Calculated properties

According to r²SCAN on r²SCAN+rVV10 geometries, an O atom (in CHO2; bonded to C, and to Hf of the surface) of reacted HCOOH (split into CHO2 (on Hf) and H (on O)) on hydroxylated monoclinic HfO2(-111), with 2.3 terminal OH, 2.3 bridging OH and 2.3 H2O per nm² (coverage 0.76 per nm²) (remark: other products may be lower) has a ground-state partial charge on O from Bader analysis of -1.25 e, an O Bader charge (core-hole state, incl. hole charge) of -0.72 e and a number of electrons gained by the adsorbate on core-hole formation from Bader analysis, which overestimates the charge transfer of 0.19.
At the HSE06 level, interstitial Si ($\mathrm{Si_{i}}$) in rutile MgF$_{2}$ (#136) (Δμ$_{i}$ = 0 for all elements, relative to the elemental phases) (remark: a lower state may be missing; the guest may have taken a host atom's site; not checked against measurements) shows a defect formation energy ΔH$_{D}$,q (q = -1, E$_{F}$ = E$_{V}$) of 16.07 eV.
According to r2SCAN, an O atom (bonded to 1 Ga and 2 Zn; 3.66 Å from the defect) at interstitial H (charge -1; as a hydroxyl; nearest metals Ga at 2.5 Å, Zn at 2.7 Å, In at 2.8 Å, Ga at 3.4 Å and Zn at 3.6 Å) in a-InGaZnO (In:Ga:Zn = 1:1:4) (remark: such values missed their lab check; a learned potential made the glass; metals trap two of the electrons, and in HSE06 such forms are almost never as stable as charge +1; includes a lasting rearrangement of the glass) has a ¹⁷O quadrupolar coupling constant C_Q of 5.29 MHz and an EFG asymmetry parameter η of 0.47.
According to r²SCAN on HSE06 geometries, a substitutional Pt atom ($\mathrm{Pt_{Si}}$) in diamond cubic Si (#227) (charge -1, spin 1/2, about C1 symmetry, nucleus: Pt with 4 Si at 2.31 to 2.34 Å, part of the defect and with the most spin) (remark: transition-metal guests' couplings missed their lab check; not the lowest state that a search found; the ground state is unsure; much of the isotropic part may be the PAW potential's error; the orbital term is left out, and may be large; in a test radical the isotropic part was over 25% off the all-electron value) has a ¹⁹⁵Pt isotropic hyperfine constant of -338 MHz.
At the rev-vdW-DF2 level, *Rh(CH$_{3}$)(PF$_{3}$)$_{2}$ + *H → *Rh(PF$_{3}$)$_{2}$ + *CH$_{4}$ on Rh(211) (remark: this method puts whole depositions too far uphill) shows a ΔE of reaction with adsorbates at infinite separation of -0.44 eV.
At the TASK level, V_O defect in the interface region of a-Al$_{2}$O$_{3}$ on a-InGaZnO$_{4}$ (d = 3.9 Å from interface 2 into a-InGaZnO$_{4}$, first shell 3 Ga / 1 Zn) (remark: one site in one model; not converged with the cell's size; an unsure charge correction; a lower structure may be missing; the same calculation in HSE06 missed its lab check) shows a U_eff (q = +1) of -1.11 eV.
At the LDA level, charge-compensated La/Gd co-doped polar orthorhombic HfO$_{2}$ (Pca2_1) with La on 3.12% and Gd on 3.12% of cation sites and vacancies on 1.56% of O sites (stress-free, single Hf$_{30}$LaGdO$_{63}$ special quasirandom structure, collective polarization reversal through the Pbcm intermediate with oxygen crossing the cation planes) (remark: not checked against measurements) shows a ΔE$_{sw}$ (switching barrier) of 150.2 meV per formula unit, an end-point energy difference of the switching path (final minus initial) at fixed dopant arrangement of -3.7 meV per formula unit and a P$_{s}$ = ΔP/2 along the c axis of 66.0 μC cm⁻².
At the B2GP-PLYP-D3(BJ)//ωB97X-D3(BJ) level, gaseous Ta(NEt2)2⁺ (singlet, rearranged, cation of: bis(diethylamido)tantalum) (remark: a ground state's spin is unsure) shows a singlet–triplet splitting ΔE$_{ST}$ (triplet minus singlet, no ZPE) of 0.04 eV.
At the transition-state theory on PBE0-D3(BJ) level, the gas-phase reaction BH2(NiPr2) → BH3 + iPrN=CMe2 (remark: not checked against measurements; the saddle lies below the separated products) shows a log10 k$_{uni}$ (s⁻¹) in the high-pressure limit at 200 °C of -7.1, a log10 k$_{uni}$ (s⁻¹) in the high-pressure limit at 300 °C of -3.1 and a log10 k$_{uni}$ (s⁻¹) in the high-pressure limit at 400 °C of -0.6.
At the a collision-limit estimate on CCSD(T)//PBE0-D3(BJ) level, the gas-phase reaction AlMe3(NCMe) → AlMe3 + MeCN (NCMe: acetonitrile) (remark: not checked against measurements) shows a maximum possible log10 k∞ at 200 °C, k∞ in s⁻¹ of 9.9, a maximum possible log10 k∞ at 300 °C, k∞ in s⁻¹ of 11.2 and a maximum possible log10 k∞ at 400 °C, k∞ in s⁻¹ of 12.1.
According to a mean-field microkinetic model on rev-vdW-DF2 (worse than guessing on published processes), the CpRh(CO)2/purge/SiH$_{3}$Cl/purge sequence for thermal RhSi ALD on MnP-structured RhSi(011) with Si termination (cell axes b < a < c) (doses: 10 Pa for 2 s then 100 Pa for 10 s, with 5 s purges) (remark: this model missed its lab check; the model has no sink for the precursor's carbon, so any that stays limits growth; some by-products' volatility is assumed; self-limited growth) has a net growth per cycle (GPC) of Rh at 400 °C of 8.7 atoms/nm² and a net growth per cycle (GPC) of Si at 400 °C of 12 atoms/nm².
At the r²SCAN+rVV10 level, AlF$_{3}$ adsorbed on the hydroxylated α-Al$_{2}$O$_{3}$ (0001) surface (15.3 bridging OH nm⁻²) (undissociated, 0.73 molecules/nm²) (remark: not checked against measurements; counts from the monomer, though the vapour can be largely dimers) shows a ΔE$_{ads}$ (negative means binding) of -2.88 eV.